## AlGaSSe, nanosheet
PBE+D3 results
remark: doubtful
ionization energy: 5.5 eV

## AlCo2 (space group P-3m1), (11-20) slab, film thickness 7.9 Å
PBEsol results
work function: 4.9 eV

## orthorhombic perovskite barium titanate, Cs on the Ba site (Cs_Ba), +1% (001) epitaxial strain, dopant fraction 1/6
PET-OMAD-S (machine-learned potential) results
substitution energy: 4.3 eV

## MoReS4 (space group Cm)
r2SCAN+rVV10 results
density of states within about 0.2 eV of the Fermi level: 0.424 states/eV per atom

## vanadium dioxide (VO2), (100) surface slab, around 9 angstroms thick, outermost oxygen swapped out for sulfur
PBE results
mean distance to the nearest neighbour: 1.923 Å
height between the outermost atoms: 9.985 Å
distance from a replaced site to the nearest atom of the rest of the film: 2.268 Å

## Al2InGaTe4 (space group I222)
PBE results
formation energy: -0.2 eV per atom

## IrO4Pt (space group Cmmm), Cl on the O site (Cl_O) (next to 1 Ir and 2 Pt), 1 in every 16 substituted
SevenNet-l3i5 (machine-learned potential) results
substitution energy: 2.6 eV

## zinc-blende cadmium sulfide, (110) slab, film thickness 12.4 Å
Stillinger-Weber (force field) results
surface energy: 0.9 J/m²

## La4Zr3O12 (space group R-3)
PBE results
remark: doubtful: it includes the strain energy of another functional's geometry
formation energy: -3.5 eV per atom

## In3Al2GaN6 (space group P31m)
PET-OMat-S (machine-learned potential) results
formation energy: -0.5 eV per atom

## Y6FeCu3 (space group P-6)
PBEsol results
density: 5.718 g/cm³
mean distance to the nearest neighbour: 2.774 Å
lattice constant a: 7.464 Å
lattice constant c: 4.694 Å
mean distance from Cu to its 2 nearest neighbours: 2.541 Å
mean distance from Fe to its 2 nearest neighbours: 2.881 Å

## wurtzite silicon carbide, (11-20) slab, slab thickness 7.7 Å, H-passivated
HSE06@PBE results
ionization energy: 5.8 eV

## B1 zinc oxide, (110) slab, film thickness 4.6 Å
PBE results
surface energy: 1.5 J/m²

## V6GaSi (space group Pm-3), Cu substituting for Ga, 1 in 4
SCAN results
remark: doubtful: it includes the strain energy of another functional's geometry
substitution energy: 1.2 eV

## Te11Se (space group P1), neutral O interstitial, 36-atom cell
HSE03 results
calculated widest gap near the Fermi level: 0.662 eV
calculated gap between filled and empty levels: 0.662 eV

## Ge2Sc2Te5 (space group P-3m1)
rev-vdW-DF2 results
lattice constant a: 4.165 Å
lattice constant c: 17.10 Å